DFT results

Formula  Symmetry  System  lab value  Theory  Remark  Result
ordered Ge0.25Si0.75  P-4m2, tetragonal  -  -  r²SCAN  -  highest principal lattice thermal conductivity (LTC) at room temperature from an r2SCAN phonon BTE calculation 92.48 W/m·K
Mg2Ge2AsP3  C2, monoclinic  temperature: 300  -  r²SCAN  -  highest principal lattice thermal conductivity (LTC) at room temperature from an r2SCAN phonon BTE calculation 18.58 W/m·K; average LTC at room temperature excluding isotope scattering, from r2SCAN Boltzmann transport calculations 17.97 W/m·K; Γ_4ph/Γ_total of heat-carrying phonons (r2SCAN, 300 K) 6.3 %; phonon MFP at 50% of cumulative κL at room temperature from the Boltzmann transport equation with r2SCAN 183.6 nm; κL along a at room temperature (BTE, r2SCAN) 18.15 W/m·K; lattice thermal conductivity along the b axis at room temperature (BTE, r2SCAN) 15.97 W/m·K
gallium oxide (GaO)  Imm2, orthorhombic  -  -  r²SCAN  -  highest principal lattice thermal conductivity (LTC) at room temperature from an r2SCAN phonon BTE calculation 43.22 W/m·K
magnesium arsenide (MgAs2)  I4122, tetragonal  temperature: 300, grain: 1  -  r²SCAN  -  highest principal lattice thermal conductivity (LTC) at room temperature from an r2SCAN phonon BTE calculation 9.17 W/m·K; average LTC at room temperature excluding isotope scattering, from r2SCAN Boltzmann transport calculations 7.29 W/m·K; r2SCAN BTE 4ph share of heat-carrying phonon scattering at room temperature 7.9 %; phonon MFP at 50% of cumulative κL at room temperature from the Boltzmann transport equation with r2SCAN 68.3 nm; κL along a at room temperature (BTE, r2SCAN) 6.25 W/m·K; lattice thermal conductivity along the b axis at room temperature (BTE, r2SCAN) 6.25 W/m·K
ZrSiO4  I41/amd, tetragonal  temperature: 300  thermal conductivity 0.0401 W/(cm K) (zircon, single crystal, in the basal plane, 318.7 K, natural crystal with some impurity)  r²SCAN  -  highest principal lattice thermal conductivity (LTC) at room temperature from an r2SCAN phonon BTE calculation 24.15 W/m·K; average LTC at room temperature excluding isotope scattering, from r2SCAN Boltzmann transport calculations 21.96 W/m·K; r2SCAN BTE 4ph share of heat-carrying phonon scattering at room temperature 3.6 %; phonon MFP at 50% of cumulative κL at room temperature from the Boltzmann transport equation with r2SCAN 54.1 nm; κL along a at room temperature (BTE, r2SCAN) 20.23 W/m·K; lattice thermal conductivity along the b axis at room temperature (BTE, r2SCAN) 20.23 W/m·K
BiPdSbO6  P312  -  -  r²SCAN  -  highest principal lattice thermal conductivity (LTC) at room temperature from an r2SCAN phonon BTE calculation 7.67 W/m·K
PbHg2O4  Pbam  temperature: 300  -  r²SCAN  without scattering by electrons  highest principal lattice thermal conductivity (LTC) at room temperature from an r2SCAN phonon BTE calculation 2.73 W/m·K; average LTC at room temperature excluding isotope scattering, from r2SCAN Boltzmann transport calculations 1.96 W/m·K; κL along a at room temperature (BTE, r2SCAN) 1.56 W/m·K; lattice thermal conductivity along the b axis at room temperature (BTE, r2SCAN) 1.58 W/m·K; lattice thermal conductivity along the c axis at room temperature (BTE, r2SCAN) 2.73 W/m·K
TiGe2O6  C2/c, monoclinic  -  -  r²SCAN  -  highest principal lattice thermal conductivity (LTC) at room temperature from an r2SCAN phonon BTE calculation 4.86 W/m·K; relative increase in r²SCAN κ_lat at room temperature on removing phonon-isotope scattering 0.57 %
wurtzite MgTe  P63mc  -  -  r2SCAN+rVV10  -  highest principal lattice thermal conductivity (LTC) at room temperature from an r2SCAN phonon BTE calculation 15.10 W/m·K
ZrSnSe4  P2/m  temperature: 300  -  r2SCAN+rVV10  without scattering by electrons  highest principal lattice thermal conductivity (LTC) at room temperature from an r2SCAN phonon BTE calculation 3.75 W/m·K; average LTC at room temperature excluding isotope scattering, from r2SCAN Boltzmann transport calculations 2.21 W/m·K; κL along a at room temperature (BTE, r2SCAN) 2.05 W/m·K; lattice thermal conductivity along the b axis at room temperature (BTE, r2SCAN) 3.75 W/m·K; lattice thermal conductivity along the c axis at room temperature (BTE, r2SCAN) 0.79 W/m·K
Mg2NF  I41/amd, tetragonal  -  -  r²SCAN  -  highest principal lattice thermal conductivity (LTC) at room temperature from an r2SCAN phonon BTE calculation 15.94 W/m·K
ZnPdF6  R-3  -  -  r2SCAN+rVV10  -  highest principal lattice thermal conductivity (LTC) at room temperature from an r2SCAN phonon BTE calculation 9.37 W/m·K
ordered Cd0.8Zn0.2Se  I-4, tetragonal  temperature: 300  -  r2SCAN+rVV10  -  highest principal lattice thermal conductivity (LTC) at room temperature from an r2SCAN phonon BTE calculation 4.93 W/m·K; average LTC at room temperature excluding isotope scattering, from r2SCAN Boltzmann transport calculations 4.70 W/m·K; r2SCAN BTE 4ph share of heat-carrying phonon scattering at room temperature 24.2 %; phonon MFP at 50% of cumulative κL at room temperature from the Boltzmann transport equation with r2SCAN 148.2 nm; κL along a at room temperature (BTE, r2SCAN) 4.93 W/m·K; lattice thermal conductivity along the b axis at room temperature (BTE, r2SCAN) 4.93 W/m·K
calcium gadolinium oxide (CaGd4O7)  C2/m, monoclinic  temperature: 300  -  r²SCAN  without scattering by spins  highest principal lattice thermal conductivity (LTC) at room temperature from an r2SCAN phonon BTE calculation 5.15 W/m·K; average LTC at room temperature excluding isotope scattering, from r2SCAN Boltzmann transport calculations 4.01 W/m·K; κL along a at room temperature (BTE, r2SCAN) 3.47 W/m·K; lattice thermal conductivity along the b axis at room temperature (BTE, r2SCAN) 5.15 W/m·K; lattice thermal conductivity along the c axis at room temperature (BTE, r2SCAN) 3.28 W/m·K
lithium bismuth palladium oxide (LiBiPd2O4)  P4/nmm, tetragonal  -  -  r²SCAN  -  highest principal lattice thermal conductivity (LTC) at room temperature from an r2SCAN phonon BTE calculation 16.01 W/m·K
calcium niobium oxide (CaNb2O4)  Pbcm, orthorhombic  temperature: 300  -  r²SCAN  -  highest principal lattice thermal conductivity (LTC) at room temperature from an r2SCAN phonon BTE calculation 23.70 W/m·K; average LTC at room temperature excluding isotope scattering, from r2SCAN Boltzmann transport calculations 17.12 W/m·K; r2SCAN BTE 4ph share of heat-carrying phonon scattering at room temperature 4.3 %; phonon MFP at 50% of cumulative κL at room temperature from the Boltzmann transport equation with r2SCAN 42.0 nm; κL along a at room temperature (BTE, r2SCAN) 21.96 W/m·K; lattice thermal conductivity along the b axis at room temperature (BTE, r2SCAN) 23.70 W/m·K